Calculated properties

## TiIr₄Al₅ [P4/mmm]
PBEsol results
elastic modulus C33: 238.8 GPa
elastic modulus C44: 135.3 GPa
ν_VRH: 0.264
polycrystalline longitudinal sound velocity: 5.536 km s⁻¹
transverse sound velocity vt of the polycrystalline aggregate: 3.135 km s⁻¹
θD from the mean sound velocity: 431.7 K

## VCo₂Ga [Fm3̄m], Ir_Co, Ir doping level: 25%
PBEsol results
mean density of states in a window of roughly ±0.4 eV centred on EF: 0.744 states/eV per atom
electron spin polarization in an energy window around EF: 48.83 %
net magnetic moment of the simulation cell (spin only): 3.989 μB
largest single-site spin moment (m_max): 1.156 μB

## ordered Ti₅Ge₁.₅Si₁.₅ [Amm2], neutral Ge_Ti (next to 3 Ge, 3 Si and 2 Ti), 32-atom supercell, referenced to the pure elements
r2SCAN results
formation energy: 2.39 eV

## V₅Ru₂Fe [I4/mmm], (100) slab, slab thickness = 6.2 Å
HISS results
calculated electronic band gap: 0.00 eV

## Hg3SSe2 [Cmc21], (100) surface, 6.4 Å film
HSE06 results
remark: doubtful: it includes the strain energy of another functional's geometry
E_surf: 0.14 J/m^2

## Cd5HgS3Se3 [P3m1], Zn substituting for Hg, 1 in 4
r2SCAN results
calculated largest Eg near the Fermi energy: 0.797 eV
calculated HOMO-LUMO energy gap ΔEHL: 0.797 eV

## La₄Po₃Te [Pm3̄m]
LAK results
mean density of states in a window of roughly ±0.4 eV centred on EF: 0.668 states/eV per atom

## Au₂Ag₆Sb [Immm]
PET-MAD-S 1.6 (machine-learned potential) results
lowest zone-centre optic mode frequency (negative when imaginary): 46.48 cm-1